Calculated properties

Crystal & Symmetry & Case & Theory & Remark & Result \\
\hline
Ir(cyclo[CCH2CH2CHCHCH2CH2CH])(MeCp) adsorbed on Ir(111) precovered with 3.7 N per nm² & - & 1.61 nm² cell & rev-vdW-DF2 & an adsorbate's ring lies on the surface, and has nearly left its metal & adsorbate net charge from Bader charge analysis 0.21 e; adsorption-induced work function change -1.38 eV; highest unscaled harmonic adsorbate frequency ω_max 3081 1/cm \\
reaction Ru(cyclo[CH2CHCHCHCHCH])(PhEt)* → Ru(PhEt)* + cyclo[CH2CHCHCHCHCH]* on Ru(0001) & - & PhEt: ethylbenzene & RPBE//rev-vdW-DF2 & an adsorbate's ring lies on the surface, and has nearly left its metal; only an estimate, as no saddle converged & ETS − EIS, with the adsorbed reactant as initial state 0.18 eV \\
bare tetragonal SrTiO3(001), SrO-ended & - & ordered monolayer of the alcohol C10H5F17O (R-OH → RO* + H*, R = 1H,1H,2H,2H-perfluorodecyl, H* on a surface anion), 2.2 molecules per nm², 2 per cell & BEEF-vdW on rev-vdW-DF2 geometries & not checked against measurements & energy change per molecule on reaction of the gas with the uncoated surface (negative if energy is released) -2.03 eV \\
3C-SiC & F-43m & B on C's site next to B on Si's site, 3C polytype, charge -1, spin 1/2, about C3v symmetry, nucleus: B with 3 Si at 1.93 Å and 1 B at 2.06 Å, part of the defect and with the most spin & HSE06 & - & e²qQ/h for ¹¹B 2.57 MHz; quadrupole asymmetry parameter 0.00; spin density integrated over the atom's Voronoi cell 0.378 electrons; s-orbital spin population in the atom's PAW sphere 0.019 electrons; p-projected spin magnetization within the atom's PAW sphere 0.200 electrons \\
amorphous In-Zn mixed oxide with a molar In-to-Zn ratio of 1:5 & - & O atom (bonded to 4 Zn at 1.94 to 2.00 Å), defect-free, quenched sample 6 & r²SCAN with semicore states & such values missed their lab check; a learned potential made the glass & electric quadrupole coupling constant C_Q of the O-17 nucleus 1.47 MHz \\
diamond-cubic germanium & Fd3̄m & manganese interstitial (Mnᵢ), at the measured lattice, charge +1, spin 2, about C3v symmetry & DD-PBE0 on HSE06 geometries & - & net unpaired spin on all germanium atoms combined 0.32 electrons; net unpaired spin on all manganese atoms combined 3.68 electrons \\
zirconium disilicide (ZrSi₂) & Cmcm & antimony dopant on a zirconium site (Sb_Zr) & optB86b-vdW on r²SCAN geometries & not checked against measurements & Sb impurity formation energy, referenced to bulk Sb and bulk Zr 5.06 eV \\
W_Hf defect near the amorphous HfO₂/1L WS₂ interface & - & 2.2 Å into the amorphous HfO2 from interface 1, at a site bonded to 7 O & HISS & one site in one model; one charge is only metastable; the defect moves or rebonds away from this site; not converged with the cell's size; its depth differs with its charge; the same calculation in HSE06 missed its lab check & Et − EV (+1/0, ML WS₂) 2.77 eV; Et − EV (+1/-1, ML WS₂) 2.34 eV \\
Hdmap adsorbed on Al/Cu-terminated η2-CuAl(001) (axes b < c < a) & - & Hdmap: 1-dimethylamino-2-propanol & r²SCAN+rVV10//rev-vdW-DF2 & the same calculation in rev-vdW-DF2 missed its lab check on binding energies & adsorption Gibbs free energy ΔG_ads(T, p) at T = 200 °C and p = 10 Pa, harmonic approximation -0.23 eV; adsorption Gibbs free energy ΔG_ads(T, p) at T = 300 °C and p = 10 Pa, harmonic approximation 0.06 eV; adsorption Gibbs free energy ΔG_ads(T, p) at T = 400 °C and p = 10 Pa, harmonic approximation 0.34 eV \\
amorphous In-Zn mixed oxide with a molar In-to-Zn ratio of 1:2 & - & H atom (neighbours Zn at 1.63 Å (which has 3 O), Zn at 1.75 Å (3 O); nearest O at 2.62 and 2.75 Å) at an O vacancy holding one H (charge 0; as H on metal; the missing O was bonded to 1 In and 3 Zn; nearest metals Zn at 2.0 Å, Zn at 2.3 Å, Zn at 2.3 Å, In at 2.4 Å and Zn at 2.7 Å) & r2SCAN & not checked against measurements; a learned potential made the glass; it may ionize in a larger cell; this form is never the stable one in HSE06 & one-third of the trace of the ¹H hyperfine tensor 31.2 MHz; ¹H A-tensor principal value (smallest by absolute value) 27.9 MHz; ¹H hyperfine coupling tensor principal component (intermediate in magnitude) 28.3 MHz; ¹H hyperfine coupling tensor principal component (largest in magnitude) 37.5 MHz \\
SiH₂Cl on Ni/Si-terminated NiSi(111) with 1.9 dmap nm⁻² preadsorbed & - & 1.54 nm² cell, dmap: 1-dimethylamino-2-propoxide & rev-vdW-DF2 & the layer has a lower arrangement that the search missed & adsorbate net charge from Bader charge analysis -0.16 e; adsorption-induced work function change 0.69 eV; highest unscaled harmonic adsorbate frequency ω_max 2065 1/cm \\
La-doped polar orthorhombic ZrO₂ (Pca2₁) with La on 6.25% of cation sites and charge-compensating vacancies on 1.56% of O sites & - & (001) film at -1% biaxial strain, one quasi-random Zr30La2O63 cell, uniform polarization reversal with the polar and spacer layers swapping roles & r²SCAN+rVV10 & - & mean displacement of the anion sublattice relative to the cation sublattice 0.510 angstrom; path-averaged Z* per anion -2.01 e \\
amorphous In-Zn mixed oxide with a molar In-to-Zn ratio of 2:1 & - & In atom (with a share of the trapped electrons; neighbours O at 2.14, 2.15, 2.18 and 2.39 Å; nearest metal In at 2.98 Å; 2.41 Å from the defect) at interstitial H (charge -1; as a hydroxyl; nearest metals In at 2.4 Å, In at 2.5 Å, Zn at 2.6 Å, In at 2.7 Å and In at 2.8 Å) & LAK on r²SCAN geometries & such values missed their lab check, which had only other elements; a learned potential made the glass; it may ionize in a larger cell; metals trap two of the electrons, and in HSE06 such forms are almost never as stable as charge +1; includes a lasting rearrangement of the glass; the sign means little, as η is near 1 & C_Q(¹¹⁵In) -181 MHz; η (EFG) 0.97 \\
the reaction RhF6* → RhF5* + F* on Rh(111) precovered with 9.9 F per nm² & - & 1.01 nm² cell & harmonic transition-state theory on RPBE//rev-vdW-DF2 & may be too fast, as any rise to the separated fragments isn't counted & 200 °C forward rate constant, log10(k/s⁻¹) -2.5; 300 °C forward rate constant, log10(k/s⁻¹) 0.2; 400 °C forward rate constant, log10(k/s⁻¹) 2.1 \\
a-SiO₂ slab with a surface OH concentration of 4.1 per nm² & - & reaction O-SiMe2Cl* + H2O → O-SiMe2(OH)* + HCl (co-reactant's ligand exchange; following O-H* + SiMe2Cl2 → O-SiMe2Cl* + HCl; the grafted Si is bonded to one O of the surface), 1.45 nm² cell & RPBE//r²SCAN+rVV10 & r2SCAN+rVV10 missed its lab check on barriers; one patch of a glass that a learned potential made & E_act (adsorbed reactants → TS) 1.21 eV; energy of the activated complex with the isolated reactants taken as zero 0.96 eV; reverse activation barrier Ea,r with respect to the adsorbed products 1.13 eV \\
[Ga(OH)₃-OSi(OH)₃]⁻ + OH⁻ reaction (Ga–O bond cleavage, aqueous, cluster model of Ga silicate) & - & 3 further explicit waters, etchant at 1 mol/L, hydrolysis & LC-ωPBE-D3(BJ)/SMD//B3LYP-D4 & this method missed its lab check; the change with temperature is unreliable; continuum solvation is poor at so high a charge; the metal has fewer neighbors than in many solids, so may react far more easily than its film; the metal may hold too few waters; ωB97M-V's barriers on metals are below measured ones; forms with a further bridge, which can be much lower, were left out & common logarithm of the transition-state theory (TST) rate per bond per second in 1 molar etchant at 80 °C 6.1 \\